{"formula": "the reaction Si2H6* → 2 SiH3* on Si-terminated tetragonal WSi2(112) precovered with 14.5 Si per nm²", "case": "1.24 nm² cell", "xc": "r2SCAN+rVV10//rev-vdW-DF2", "remark": "the same calculation in rev-vdW-DF2 missed its lab check on clean surfaces' barriers; the surface itself rearranges; the layer rearranges into a lower form than its reference; an adsorbed state may be short-lived; the search may have missed a lower arrangement of the layer", "transition-state energy relative to the adsorbed reactant [eV]": 1.02}
{"formula": "elementary step CH₃OH* → CH₂OH* + H* on PF₃-covered Ir(111) with 2.9 preadsorbed PF₃ per nm²", "case": "supercell area of 1.03 nm²", "xc": "optB88-vdW//rev-vdW-DF2", "remark": "the same calculation in rev-vdW-DF2 missed its lab check on clean surfaces' barriers", "transition-state energy relative to the adsorbed reactant [eV]": 0.85, "activation barrier for the back reaction starting from separately adsorbed products [eV]": 0.99, "ΔΔE_TS (covered − clean, each vs. gas phase) [eV]": -0.06}
{"formula": "breakup of surface-bound CH₃OH into adsorbed CH₃ and OH fragments on the (110) face of molybdenum already carrying 4.5 N(CH₃)₂ per square nanometer", "case": "supercell area of 1.12 nm²", "xc": "rev-vdW-DF2", "remark": "this method missed its lab check on clean surfaces' barriers; the layer rearranges into a higher form than its reference, and a lower one may exist; only an estimate, as no saddle converged", "transition-state energy relative to the adsorbed reactant [eV]": 0.90, "activation barrier for the back reaction starting from separately adsorbed products [eV]": 2.51, "transition-state energy referenced to the vapor-phase reactant [eV]": 0.60}
{"formula": "the reaction CHCNH2* → CHCNH* + H* on Al/Cu-terminated θ-CuAl2(101)", "xc": "optB88-vdW//rev-vdW-DF2", "remark": "the same calculation in rev-vdW-DF2 missed its lab check; the surface itself rearranges", "transition-state energy relative to the adsorbed reactant [eV]": 1.44, "transition-state energy referenced to the vapor-phase reactant [eV]": -1.11}
{"formula": "the reaction CH3CH(CH3)NCHCH3* → CH3CH(CH3)NCCH3* + H* on Ni/Si-terminated NiSi(010) (axes b < a < c)", "xc": "rev-vdW-DF2", "remark": "this method missed its lab check", "transition-state energy relative to the adsorbed reactant [eV]": 0.74, "transition-state energy referenced to the vapor-phase reactant [eV]": -1.46}
{"formula": "Rh(CH₂CHCH₂)(CO)₂(ads) → Rh(CH₂CHCH₂)(CO)(ads) + CO(ads) on H-covered Rh(111), initial H coverage 9.9 atoms nm⁻²", "case": "supercell area of 1.01 nm²", "xc": "rev-vdW-DF2", "remark": "this method missed its lab check on clean surfaces' barriers", "transition-state energy relative to the adsorbed reactant [eV]": 0.17, "transition-state energy referenced to the vapor-phase reactant [eV]": -2.87, "ΔΔE_TS (covered − clean, each vs. gas phase) [eV]": 0.14}
{"formula": "the reaction Ru(C2H5)Cp(CO)2* → Ru(C2H5)(CO)2* + (Cp)* on Ru(0001) precovered with 7.5 NH per nm²", "case": "1.59 nm² cell", "xc": "optB88-vdW//rev-vdW-DF2", "remark": "the same calculation in rev-vdW-DF2 missed its lab check on clean surfaces' barriers; the layer has a lower arrangement that the search missed", "transition-state energy relative to the adsorbed reactant [eV]": 1.81}
{"formula": "reaction Ni(CH3CH(CH2)CH3)Cl* → Ni(CH3C(CH2)CH3)Cl* + H* on Al-terminated NiAl(100)", "xc": "r2SCAN+rVV10//rev-vdW-DF2", "remark": "the same calculation in rev-vdW-DF2 missed its lab check; the barrier may be too low, as DFT didn't follow the whole path", "transition-state energy relative to the adsorbed reactant [eV]": 0.24}
{"formula": "SiHCl₃* → SiHCl₂* + Cl* step on Si-terminated TaSi₂(10-12) at a N(CH₃)₂ precoverage of 3.9 nm⁻²", "case": "supercell area of 1.53 nm²", "xc": "rev-vdW-DF2", "remark": "this method missed its lab check on clean surfaces' barriers; the barrier may be too low, as DFT didn't follow the whole path", "transition-state energy relative to the adsorbed reactant [eV]": 1.12, "transition-state energy referenced to the vapor-phase reactant [eV]": 0.78}
{"formula": "elementary step Hf(NH₃)I₃* → Hf(NH₂)I₃* + H* at the Hf/N-terminated (100) surface of HfN", "xc": "r2SCAN+rVV10//rev-vdW-DF2", "remark": "the same calculation in rev-vdW-DF2 missed its lab check; the barrier may be too low, as DFT didn't follow the whole path", "transition-state energy relative to the adsorbed reactant [eV]": 0.36}
{"formula": "HfSi(210) surface reaction CH₃OH* → CH₃O* + H* (Si-terminated slab, cell edges b < c < a)", "xc": "optB88-vdW//rev-vdW-DF2", "remark": "the same calculation in rev-vdW-DF2 missed its lab check", "transition-state energy relative to the adsorbed reactant [eV]": 0.55, "transition-state energy referenced to the vapor-phase reactant [eV]": -0.65}
{"formula": "the reaction SiH3Cl* → SiH2Cl* + H* on Si-terminated PtSi(011) (axes b < a < c) precovered with 5.1 F per nm²", "case": "1.58 nm² cell", "xc": "rev-vdW-DF2", "remark": "this method missed its lab check on clean surfaces' barriers; the top lies below the separated reactants or products", "transition-state energy relative to the adsorbed reactant [eV]": 0.44}
{"formula": "the reaction Al(CH3)2Cl* → Al(CH3)Cl* + CH3* on Al-terminated Al3Ta(110) precovered with 15.1 F per nm²", "case": "1.4 nm² cell", "xc": "RPBE//rev-vdW-DF2", "remark": "the surface itself rearranges; the layer rearranges into a lower form than its reference; the layer has a lower arrangement that the search missed; the saddle has no imaginary mode on a rigid slab; counts from the reactant's rearranged layer; the search may have missed a lower arrangement of the layer; may include a further rebuilding of the surface", "transition-state energy relative to the adsorbed reactant [eV]": 2.33}
{"formula": "the reaction Si3H8* → SiH3SiHSiH3* + H* on Si-terminated NbSi2(10-12) precovered with 5.2 I per nm²", "case": "1.53 nm² cell", "xc": "RPBE//rev-vdW-DF2", "remark": "an adsorbed state may be short-lived; the layer rearranges into a higher form than its reference, and a lower one may exist; the reactant is unbound in this method, so this means little", "transition-state energy relative to the adsorbed reactant [eV]": 0.73}
{"formula": "SiH₂I₂* → SiH₂I* + I* on tetragonal MoSi₂(112), Si-terminated, 4.0 PF₃ nm⁻² precoverage", "case": "supercell area of 1.24 nm²", "xc": "rev-vdW-DF2", "remark": "this method missed its lab check on clean surfaces' barriers; the surface itself rearranges; the layer rearranges into a lower form than its reference; an adsorbed state may be short-lived; the layer has a lower arrangement that the search missed; counts from the reactant's rearranged layer; the top may be too high, as its layer is in a higher form than the reactant's; the search may have missed a lower arrangement of the layer; only an estimate, as no saddle converged", "transition-state energy relative to the adsorbed reactant [eV]": 0.41}
{"formula": "the reaction Al(EtCp)* → Al* + (EtCp)* on Al-terminated Ni2Al3(10-11)", "xc": "rev-vdW-DF2", "remark": "this method missed its lab check; DFT didn't follow the whole path", "transition-state energy relative to the adsorbed reactant [eV]": 0.61, "transition-state energy referenced to the vapor-phase reactant [eV]": -1.27}
{"formula": "the reaction cyclo[C(CH2CH3)CH2CH2CH2CH]* → cyclo[C(CH2CH3)CH2CH2CHCH]* + H* on Al/Ru-terminated RuAl(110)", "xc": "rev-vdW-DF2", "remark": "this method missed its lab check", "transition-state energy relative to the adsorbed reactant [eV]": 0.33, "transition-state energy referenced to the vapor-phase reactant [eV]": -1.11}
{"formula": "Rh(CH₂CHCH₂)(CO)₂(ads) → Rh(CH₂CHCH)(CO)₂(ads) + H(ads) on Si-terminated RhSi(011), MnP structure with axes b < a < c, at an I precoverage of 7.6 nm⁻²", "case": "supercell area of 1.58 nm²", "xc": "rev-vdW-DF2", "remark": "this method missed its lab check on clean surfaces' barriers; an adsorbed state may be short-lived; the layer rearranges into a higher form than its reference, and a lower one may exist; only an estimate, as no saddle converged", "transition-state energy relative to the adsorbed reactant [eV]": 2.68}
{"formula": "loss of one H from SiHOC(CH₃)(CHC(CH₃)(O))* to form SiOC(CH₃)(CHC(CH₃)(O))* and H* on platinum (111)", "xc": "r2SCAN+rVV10//rev-vdW-DF2", "remark": "the same calculation in rev-vdW-DF2 missed its lab check", "transition-state energy relative to the adsorbed reactant [eV]": 0.39}
{"formula": "reaction SiCl₄* → SiCl₃* + Cl* on Ni-terminated δ-Ni₂Si(100) (axes b < a < c) precovered with 2.9 CH₂CHCH₂ per nm²", "case": "supercell area of 1.05 nm²", "xc": "r2SCAN+rVV10//rev-vdW-DF2", "remark": "the same calculation in rev-vdW-DF2 missed its lab check on clean surfaces' barriers; the layer rearranges into a higher form than its reference, and a lower one may exist", "transition-state energy relative to the adsorbed reactant [eV]": 0.92, "transition-state energy referenced to the vapor-phase reactant [eV]": 0.41}
{"formula": "elementary step SiCl₄* → SiCl₃* + Cl* on the Si-terminated (111) surface of NiSi₂ at a preadsorbed Si coverage of 15.6 nm⁻²", "case": "supercell area of 1.15 nm²", "xc": "rev-vdW-DF2", "remark": "this method missed its lab check on clean surfaces' barriers", "transition-state energy relative to the adsorbed reactant [eV]": 0.55, "transition-state energy referenced to the vapor-phase reactant [eV]": 0.19, "ΔΔE_TS (covered − clean, each vs. gas phase) [eV]": -0.02}
{"formula": "reaction (MeCp)* → cyclo[C(CH2)CHCHCHCH]* + H* on Al-terminated D023-ZrAl3(110)", "xc": "rev-vdW-DF2", "remark": "this method missed its lab check", "transition-state energy relative to the adsorbed reactant [eV]": 1.28}
{"formula": "COH(ads) → CO(ads) + H(ads) on Al/Cu-terminated η2-CuAl(001) in the b < c < a axis setting", "xc": "r2SCAN+rVV10//rev-vdW-DF2", "remark": "the same calculation in rev-vdW-DF2 missed its lab check", "transition-state energy relative to the adsorbed reactant [eV]": 0.88}